First-principles data

hexagonal lanthana(11-20) surface, 7.8 Å thick film; PBEsol; E_vac − E_VBM: 4.0 eV
Ag3AuS2 (R32), (0001) surface, 11.0 Å film; LDA; E_vac − E_VBM: 5.9 eV
In4AlSb5 (Imm2), (100) surface, 9.1 Å film; PBEsol; E_vac − E_VBM: 4.7 eV
SrS, (110) film, about 8 Å thick, with Ba for the outermost Sr; SCAN; E_vac − E_VBM: 3.7 eV
In2SbBi(11-20) surface (R3m, No. 160), 7.2 Å thick film; PW91; E_vac − E_VBM: 4.3 eV
beta-Si3N4 (P63/m), (0001) surface, 4.4 Å film; HSE06@PBE; E_vac − E_VBM: 6.7 eV
Hg2AsI(11-20) surface (R3m, No. 160), 6.7 Å thick film; PBE; E_vac − E_VBM: 5.2 eV
GaAl2As3(100) surface (Imm2, No. 44), 10.2 Å thick film; HSE06@PBE; E_vac − E_VBM: 5.6 eV
Ca2Si2As3Br3(010) surface (Cm, No. 8), 8.2 Å thick film; PBEsol; E_vac − E_VBM: 5.4 eV
SiCO4(110) surface (C222_1, No. 20), 9.0 Å thick film; PBE; E_vac − E_VBM: 9.0 eV
InGaSeTe (R3m, No. 160), 2D slab, 3-layer slab; SCAN (remark: doubtful); E_vac − E_VBM: 5.4 eV
Al3BAs4(11-20) surface (R3m, No. 160), 9.6 Å thick film; HSE06; E_vac − E_VBM: 5.4 eV
SrMgSe2(110) surface (P4/mmm, No. 123), 14.8 Å thick film; revTPSS; E_vac − E_VBM: 4.5 eV
CsKMnH6(110) surface (F-43m, No. 216), 9.0 Å thick film; PBEsol; E_vac − E_VBM: 5.0 eV
MoSSe (P-3m1), sheet, 1 layer; optB88-vdW (remark: doubtful); E_vac − E_VBM: 5.4 eV
PbSnSe2(11-20) surface (R-3m, No. 166), 8.7 Å thick film; HSE06; E_vac − E_VBM: 4.9 eV